Calculated properties

- GdGaO3 (C2/m, #12): SevenNet-l3i5 (machine-learned potential) formation energy -2.52 eV/atom
- SnGe3SSe2Te (Pmm2, #25): r2SCAN+SOC (remark: doubtful: it includes the strain energy of another functional's geometry) formation energy -0.15 eV/atom
- RuWC2 (P3m1, #156): PBE formation energy 0.53 eV/atom
- Ni3Zn2Ga (P4/mmm): r2SCAN (remark: doubtful: it includes the strain energy of another functional's geometry) formation energy -0.28 eV/atom
- CoPdGe (P-62m, #189): SevenNet-l3i5 (machine-learned potential) formation energy -0.33 eV/atom
- W3TaSe4Te4 (Pmm2, #25): optB88-vdW (remark: doubtful: it includes the strain energy of another functional's geometry) formation energy -0.30 eV/atom
- HfGeSi2O8 (Pmm2): PBE (remark: doubtful: it includes the strain energy of another functional's geometry) formation energy -2.22 eV/atom
- Hf4ZrO10 (C2/m, #12): PBEsol formation energy -3.60 eV/atom
- SnSSe, 2D slab: SevenNet-l3i5 (machine-learned potential) formation energy -0.35 eV/atom
- Cd2ZnSeTe2 (P3m1): PBE formation energy -0.45 eV/atom
- Li8PbO6 (R-3, #148): SevenNet-l3i5+D3(BJ) (machine-learned potential) formation energy -1.82 eV/atom
- NbMoCr2Al2C2 (P3m1, #156): SevenNet-l3i5 (machine-learned potential) formation energy -0.27 eV/atom